Calculated properties

Compound & Space group & Case & Theory & Calculated min. direct gap [eV] & Strain energy [meV/atom] & Average in-plane normal stress (+ tensile, − compressive) [GPa] \\
\hline
trigonal Ag2SrBaP2 & P-3m1 & (0001) plane strained biaxially by -3.6% & HSE & 1.008 & 35.64 & -7.680 \\